DFT results

La$_{2}$YP$_{3}$ [I4/mmm, #139]; r²SCAN+rVV10; ⟨q$_{Bader}$⟩(La): 1.70 e; ⟨q$_{Bader}$⟩(Y): 1.88 e; ⟨q$_{Bader}$⟩(P): -1.76 e
Hf$_{2}$Mn$_{3}$Si [P6$_{3}$/mmc, #194]; r2SCAN; size of the spin moment per hafnium atom with spin-orbit interaction included: 0.29 Bohr magnetons; total spin magnetic moment with spin-orbit coupling: 1.46 μB per formula unit
Sc$_{4}$TiAs$_{5}$ [I4/m, #87]; r2SCAN; Sc 3d PDOS at E$_{F}$ (states/eV/Sc atom): 0.27; Ti 3d PDOS at E$_{F}$ (states/eV/Ti atom): 1.20; As 4s PDOS at E$_{F}$ (states/eV/As atom): 0.002; As 4p PDOS at E$_{F}$ (states/eV/As atom): 0.088
Cs$_{3}$HIBr [P2$_{1}$/m, #11]; r²SCAN+rVV10; energy above the ground-state hull: 42 meV per atom; cohesive energy of the solid: 2.61 eV/atom; mass per unit volume: 3.93 g cm⁻³; E$_{form}$ (SOC): -1.340 eV/atom
C$_{11}$H$_{11}$NO$_{4}$ [P$\bar{1}$, #2]; r²SCAN+rVV10 shifted to the HSE06 gap; photon energy at which the direct absorption coefficient reaches 1 μm⁻¹: 3.01 eV; computed onset–gap separation (E$_{onset}$ − E$_{gap}$): 0.01 eV; photon energy at which the direct absorption coefficient reaches 10 μm⁻¹: 3.64 eV; optical absorption coefficient for vertical transitions at a wavelength of 589 nm: 0.00 per μm; theoretical maximum power conversion efficiency of a 0.5 μm thick solar cell from direct absorption: 4.3 %
K$_{2}$ScCrO$_{4}$ [P2/m, #10]; HSE06; computed bandgap energy: 4.61 eV
C$_{4}$H$_{6}$NiO$_{6}$ [P2$_{1}$/c, #14]; r²SCAN+U+rVV10; energy above the ground-state hull: 146 meV per atom; mass per unit volume: 2.38 g cm⁻³
Sr2PtGa3 [Pmm2]; r2SCAN; D(E$_{F}$) with spin-orbit interaction: 0.54 per eV per atom